Computed values

According to DD-PBE0 on HSE06 geometries, Ge on Al's site next to a vacancy of N in wurtzite AlN (P63mc) (charge -3, spin 1/2, about Cs symmetry, nucleus: N with 4 Al at 1.88 to 1.92 Å, 3.76 Å from the atom with the most spin, mean of 2 alike) has a ¹⁴N isotropic hyperfine coupling constant of 11.2 MHz, a nitrogen-14 anisotropic hyperfine parameter (A∥ − a)/2 of 1.64 MHz, a ¹⁴N quadrupole coupling constant e²qQ/h of 0.12 MHz and a Voronoi atomic spin population ρ of 0.036 electrons. At the r2SCAN+rVV10 level, the reaction Si-CH3 + CH3OH → Si-OCH3 + CH4 of one molecule with one Si-CH3 bond in organosilicate glass (SiCOH) with CH3/Si = 1/3 (Si30C10O55H30 model) (initial state with the molecule next to the bond, one site chosen for a low-lying TS, bond length 1.83 Å, attacked Si neighbors: 3 O + 1 C, leaving C neighbors: 3 H + 1 Si, angles to the bond: 108°, 112°, 113°) (remark: the glass is a bond-switching model) shows a Si(attacked)–C(leaving) distance of 1.83 angstrom, a distance from the molecule-derived O to the attacked Si site of 4.05 angstrom, an interatomic distance between the reacting molecule's O and the migrating H of 0.97 angstrom and a leaving C–transferred H separation of 3.86 angstrom. At the GGA-PBEsol level, titanium solute at the Σ5 (210)[001] coincidence-site-lattice symmetric tilt boundary in bcc tungsten (areal solute density 1/0.90 nm⁻²) (remark: only its sign in r2SCAN was checked against measurements) shows a change in ideal work of separation per segregant atom, Rice-Wang thermodynamic model, segregant at its most favourable site on either fracture surface (negative if embrittling) of -0.72 eV. According to harmonic transition-state theory on RPBE//rev-vdW-DF2, NH3* → NH2* + H* on η2-CuAl(001) (Al/Cu-terminated, axis convention b < c < a) has a log10(kf/s⁻¹) at 200 °C of 3.4, a log10(kf/s⁻¹) at 300 °C of 5.0, a log10(kf/s⁻¹) at 400 °C of 6.1, a log10 of the reverse rate coefficient in s⁻¹ per surface site at 300 °C, for unit coverages of the reacting species of 2.4 and a log₁₀ of the surface reaction probability per collision from the gas phase at 300 °C of -4.7. At the optB88-vdW//rev-vdW-DF2 level, the reaction Hf(N(CH3)2)2CpN* → Hf(N(CH3)2)CpN* + N(CH3)2* on Hf/N-terminated HfN(100) (remark: this method puts whole depositions too far uphill) shows a reaction energy at infinite separation of the adsorbed species of -0.18 eV. At the HSE level, the V-on-Si substitutional center near the interface of SiO2 with the polar basal planes of 4H-SiC (1.3 Å into the 4H-SiC from interface 2, the C face, (000-1), of 4H-SiC against SiO2, at a site bonded to 4 C, Fermi level at the VBM of 4H-SiC, against bcc V and Si) (remark: one site in one model; includes a wider rearrangement of the stack; not converged with the cell's size; a hybrid's energy for a metal is a doubtful reference; not checked against measurements) shows a formation energy of the defect with charge q = -2 of 7.41 eV and a formation energy of the defect with charge q = -3 of 10.77 eV. At the r²SCAN level, H interstitial at the 90° Shockley partial dislocation in cubic Si (Fd-3m) (Burgers vector 1/6⟨112⟩, line along ⟨110⟩, glide plane (111), core structure: glide set, with the single-period reconstruction, one defect per 15.4 Å of line) (remark: this method missed its lab check; the clean core has a lower form, which was corrected for) shows an Eb to the dislocation (Eb > 0 attractive), EF at midgap, q_core = 0, q_bulk = +1 of 0.71 eV, a defect–dislocation binding energy for q = +1, positive for attraction of 0.47 eV, a defect–dislocation binding energy for q = 0, positive for attraction of 0.93 eV and a defect–dislocation binding energy for q = -1, positive for attraction of 0.98 eV. At the optB88-vdW//rev-vdW-DF2 level, SiH3N(CH3)2 on NiSi(111), Ni/Si-terminated, precovered with EtCp at 1.9 nm⁻² (periodic surface cell of 1.54 square nanometres) (remark: the same calculation in rev-vdW-DF2 missed its lab check on clean surfaces) shows an adsorption energy (negative values indicate binding) of -0.86 eV. At the rev-vdW-DF2 level, solid Fe(C8H18N)2 (C8H18N has SMILES CC(C)(C)[N-]C(C)(C)C) (molecular solid, space group P212121, 4 formula units in the primitive cell) (remark: this method missed its lab check on differences between like compounds; this functional's sublimation energies depend on the pseudopotentials) shows an electronic energy change on sublimation (no vibrational terms) of 112.9 kJ mol⁻¹, a sublimation enthalpy at 298 K, estimated as the static lattice energy magnitude minus 2RT of 108.0 kJ mol⁻¹ and a molecular relaxation energy (gas-phase minimum minus isolated molecule at its crystal geometry) of -1.3 kJ mol⁻¹. According to r2SCAN ΔSCF, an In atom (with a share of the trapped electrons; neighbours O at 2.13, 2.19 and 2.25 Å; nearest metal Ga at 2.88 Å; 2.83 Å from the defect) at interstitial H (charge -1; as a hydroxyl; nearest metals Ga at 2.4 Å, Ga at 2.4 Å, In at 2.8 Å, Ga at 2.9 Å and Ga at 3.0 Å) in amorphous 1:2:1 indium-gallium-zinc oxide (remark: not checked against measurements; a learned potential made the glass; it may ionize in a larger cell; metals trap two of the electrons, and in HSE06 such forms are almost never as stable as charge +1; includes a lasting rearrangement of the glass; without the cell's charged background, about 0.2 eV higher per unit of positive charge) has an EB(In 3d) − ⟨EB(In 3d, defect-free film)⟩ of -0.90 eV. According to RPBE on r2SCAN geometries, an interstitial Zn atom in cubic NiSi2 (Fm-3m) (remark: not checked against measurements; it pushes an atom of Si off its site) has an E_sol(Zn) vs. bulk Zn of 3.20 eV. According to G₀W₀@r2SCAN + r2SCAN relaxation energies, interstitial Pd in ZrSiO4 (I41/amd) (remark: a lower state may be missing; less sure for a partly filled d or f shell; the host's gap may be too narrow; not converged with the cell's size; not checked against measurements) has a charge-state transition level (+/2+) referenced to the VBM of 2.44 eV, a charge-state transition level (0/+) referenced to the VBM of 3.77 eV and a charge-state transition level (2-/0) referenced to the VBM of 5.79 eV. At the r2SCAN on r2SCAN+rVV10 geometries level, a surface Si atom (bonded to 3 N, and to N of the adsorbate; 0.2 Å below the adsorbate-free surface's top heavy atom) beside intact adsorbed SiMe3(NHSiMe3) on bare (0001) β-Si3N4 (coverage = 0.67/nm2) (remark: the surface is metastable, as it has a lower form; at best metastable, as a reacted form is lower) shows a ground-state Bader charge of Si of 3.03 e and a Bader charge of Si with the core hole (hole charge included) of 2.89 e. At the r2SCAN+rVV10 level, initially bare Si0.5Ge0.5(100), with buckled dimers (p(2×2)), after adsorbing 6.5 Cl per nm² (1.23 nm² cell) (remark: from a provisional projection; one random arrangement of the alloy) shows an average ICOHP of the Cl-Ge bonds for added Cl coordinated to 1 Ge of -6.39 eV and a mean BO(Cl–Ge) by ICOBI, added Cl bonded to 1 Ge of 0.89. According to r2SCAN on HSE06 geometries, a Ge dopant on a Si site paired with an Al dopant on a Si site in 4H-SiC (P6_3mc) (4H polytype, charge 0, spin 1/2, on the hexagonal site of Si and the hexagonal site of Si, about C1 symmetry, nucleus: Si with 4 C at 1.88 to 1.89 Å, 7.88 Å from the atom with the most spin) (remark: probably depends on the cell's size; rough, as it's sensitive to the k-mesh; the isotropic part lacks core polarization) has a ²⁹Si a_iso of 10.2 MHz and a ²⁹Si dipolar hyperfine coupling T (A∥ = a_iso + 2T) of -1.73 MHz. According to r2SCAN on HSE06 geometries, a S dopant on an O site paired with an Ag dopant on a Zn site in wurtzite ZnO (charge 0, spin 1/2, about C3v symmetry, nucleus: O with 4 Zn at 1.96 to 1.98 Å, 5.41 Å from the atom with the most spin, mean of 3 alike) has a ¹⁷O quadrupolar coupling constant CQ of -0.55 MHz and a Voronoi atomic spin population ρ of 0.018 electrons. At the PBE0-D3(BJ)/SMD//B3LYP-D4 level, the aqueous cleavage of the Si-Si bond of Si(OH)F-Si on an edge of a ten-atom cage cut from silicon and capped with H, as on a (100) face (a cluster model of silicon) by HF with H3O⁺ (3 further explicit waters, etchant at 1 mol/L, its parts already together, a second alternative to the lowest path found, associative path) (remark: this method missed its lab check) shows a Δ‡G at 25 °C (greatest increase from the reactants or any preceding local minimum) of 95.1 kJ mol⁻¹. At the harmonic transition-state theory on r2SCAN+rVV10//rev-vdW-DF2 level, SiH3N(CH3)2(ads) → N(CH3)2(ads) + SiH3(ads) on the Si-terminated (10-12) surface of TaSi2 at a CH3O precoverage of 7.9 nm⁻² (periodic surface cell of 1.53 square nanometres) (remark: the same calculation in rev-vdW-DF2 missed its lab check on clean surfaces' barriers; the layer has a lower arrangement that the search missed; the surface itself rearranges; counts from the reactant's rearranged layer; the top may be too high, as its layer is in a higher form than the reactant's; the search may have missed a lower arrangement of the layer; may include a further rebuilding of the surface; only an estimate, as no saddle converged; may be too fast, as any rise to the separated fragments isn't counted) shows a log10 of the reactive uptake coefficient at 300 °C, excluding site blocking by the layer of -13.6. According to r2SCAN on HSE06 geometries, a Ni dopant on a Zr site in monoclinic ZrO2 (P2_1/c) (charge +2, spin 1, about C1 symmetry, nucleus: O with 3 Zr at 2.15 to 2.23 Å, 2.57 Å from the atom with the most spin) (remark: a lower, rearranged state exists) has a ¹⁷O quadrupolar coupling constant CQ of -11.1 MHz and a Voronoi atomic spin population ρ of 0.700 electrons. According to r2SCAN on HSE06 geometries, N on O's site next to Ti on Mg's site in MgO (Fm-3m) (charge +2, spin 1/2, about C2v symmetry, nucleus: O with 6 Mg at 2.09 to 2.16 Å, 2.91 Å from the atom with the most spin, mean of 2 alike) has a ¹⁷O quadrupolar coupling constant CQ of -1.17 MHz and a Voronoi atomic spin population ρ of 0.063 electrons. At the r2SCAN+rVV10//rev-vdW-DF2 level, ScCp3 adsorbed on Sc/Si-terminated ScSi(010) (axes c < a < b) (remark: the same calculation in rev-vdW-DF2 missed its lab check; an adsorbate's ring lies on the surface, and has nearly left its metal) shows an adsorption energy (negative values indicate binding) of -1.95 eV. At the GGA-PBEsol level, a single tungsten adatom supported on monolayer PtS2 in the 1T phase (remark: the same calculation in r2SCAN+rVV10 missed its lab check on metal adatoms; the adatom is metastable, as it's lower once it enters or rearranges the surface) shows an adatom adsorption energy E_ads (gas-phase atom as zero, negative if bound) of -4.760 eV. At the GGA-PBEsol level, the band of the antisymmetric Si-Cl stretch of Cl bonded to Si (3 modes per cell) at the reacting site before the step O-H* + O-Si(SiCl3)Cl2* → (O)2Si(SiCl3)Cl* + HCl (earlier: Si2Cl6 binds at O-H and loses Cl as HCl; SiCl3 = trichlorosilyl) on amorphous InGaZnO4 with 6.9 OH per nm² (1.2 nm² cell) (remark: such values missed their lab check in r2SCAN+rVV10; one small patch, and a learned potential made the glass) shows a harmonic vibrational frequency (intensity-weighted average) of 560 1/cm. According to optB86b-vdW on r2SCAN geometries, a Ca dopant on a Cu site in tetragonal CuAl2 (I4/mcm) (remark: not checked against measurements) has a dissolution energy of Ca with elemental bulk Ca and Cu as reference states of 2.62 eV.